Calculated properties

Formula & Space group & System & Functional & Remark & Result \\
\hline
Zr4PtAg & P4/mmm & (101) surface, 9.5 Å film & PBEsol & - & electronic density of states near the Fermi level (within about 0.2 eV) 0.868 states/eV per atom \\
Ru$_5$Ni$_2$ & No. 166 & - & PBEsol & - & electronic density of states near the Fermi level (within about 0.2 eV) 1.299 states/eV per atom; Voigt–Reuss–Hill shear modulus 158.0 GPa; VRH Young's modulus 402.9 GPa; elastic constant C$_{11}$ 558.5 GPa; elastic constant C$_{12}$ 210.3 GPa; elastic constant C$_{13}$ 144.2 GPa \\
DyCuAl & P-62m & - & r2SCAN & - & electronic density of states near the Fermi level (within about 0.2 eV) 1.078 states/eV per atom; spin polarization P close to the Fermi level -47.50 %; largest local magnetic moment (spin contribution) 4.914 μ_B \\
Ti$_2$AgAl$_3$ & No. 65 & - & v2-sregTM & - & electronic density of states near the Fermi level (within about 0.2 eV) 0.478 states/eV per atom \\
Y3Bi2S & P-3m1 & (10-10) surface, 14.6 Å film & PBEsol & doubtful & electronic density of states near the Fermi level (within about 0.2 eV) 0.435 states/eV per atom \\
Ta$_3$Nb$_8$ & No. 12 & (001) surface, film 6.2 angstroms in thickness & rev-vdW-DF2 & - & electronic density of states near the Fermi level (within about 0.2 eV) 1.092 states/eV per atom \\
Y$_4$InSnC$_2$ & No. 187 & (11$\bar{2}$0) surface, film 3.6 angstroms in thickness & r2SCAN & - & electronic density of states near the Fermi level (within about 0.2 eV) 0.415 states/eV per atom \\
Y$_3$PtPd$_2$In$_3$ & No. 189 & (10$\bar{1}$0) surface, film 19.7 angstroms in thickness & PBEsol & doubtful & electronic density of states near the Fermi level (within about 0.2 eV) 0.739 states/eV per atom \\
MoRu3Al2 & P4/mmm & (110) surface, 8.4 Å film & HISS & - & electronic density of states near the Fermi level (within about 0.2 eV) 0.303 states/eV per atom \\
YZnSn$_2$ & No. 129 & (100) surface, film 6.5 angstroms in thickness & r2SCAN & - & electronic density of states near the Fermi level (within about 0.2 eV) 0.615 states/eV per atom \\
BaPdCuSi & No. 160 & - & MS1 & - & electronic density of states near the Fermi level (within about 0.2 eV) 0.393 states/eV per atom; mean Fermi speed 6.508 10⁵ m/s \\
Sr$_2$IrO$_3$ & No. 71 & (100) surface, film 3.6 angstroms in thickness & PBEsol & - & electronic density of states near the Fermi level (within about 0.2 eV) 0.463 states/eV per atom \\
Ni$_3$CuAl$_3$ & No. 160 & - & r2SCAN-L & - & electronic density of states near the Fermi level (within about 0.2 eV) 0.916 states/eV per atom \\
ZrAu$_2$ & No. 139 & (100) surface, film 8.9 angstroms in thickness & HSE06 & - & electronic density of states near the Fermi level (within about 0.2 eV) 0.401 states/eV per atom \\
Mg$_4$PdAl & - & (100) thin film, ≈10 Å thick, Mg → Ag substitution at the outermost Mg sites & PBEsol & doubtful & electronic density of states near the Fermi level (within about 0.2 eV) 0.389 states/eV per atom \\
VCo$_2$Si$_3$ & No. 160 & (11$\bar{2}$0) surface, film 3.7 angstroms in thickness & LDA & - & electronic density of states near the Fermi level (within about 0.2 eV) 0.850 states/eV per atom \\
RhPtNi2 & I-4m2 & (100) surface, 5.5 Å film & PBEsol & - & electronic density of states near the Fermi level (within about 0.2 eV) 1.601 states/eV per atom; spin polarization P close to the Fermi level -24.95 %; largest local magnetic moment (spin contribution) 0.743 μ_B \\
Mg$_5$Ag$_4$Zn & No. 123 & - & HSE06 & - & electronic density of states near the Fermi level (within about 0.2 eV) 0.218 states/eV per atom \\
La$_4$As$_2$TeS & No. 74 & (110) surface, film 9.2 angstroms in thickness & r2SCAN & doubtful & electronic density of states near the Fermi level (within about 0.2 eV) 0.356 states/eV per atom \\
Rh$_8$Pd & No. 139 & (110) surface, film 11.4 angstroms in thickness & r2SCAN & - & electronic density of states near the Fermi level (within about 0.2 eV) 1.530 states/eV per atom \\
MoP$_2$ & No. 36 & (100) surface, film 4.7 angstroms in thickness & LDA & - & electronic density of states near the Fermi level (within about 0.2 eV) 0.643 states/eV per atom \\
CrMn2C & Cmcm & - & PBEsol & - & electronic density of states near the Fermi level (within about 0.2 eV) 1.003 states/eV per atom; Voigt–Reuss–Hill shear modulus 142.9 GPa; VRH Young's modulus 374.1 GPa; ν (Hill average) 0.309; polycrystalline longitudinal sound velocity 8.017 km/s; polycrystalline transverse sound velocity 4.215 km/s \\
NbRu3 & P63/mmc & - & rev-vdW-DF2 & - & electronic density of states near the Fermi level (within about 0.2 eV) 1.328 states/eV per atom \\
La$_2$CoPtGe$_4$ & No. 38 & (010) surface, film 10.7 angstroms in thickness & r2SCAN & - & electronic density of states near the Fermi level (within about 0.2 eV) 0.568 states/eV per atom \\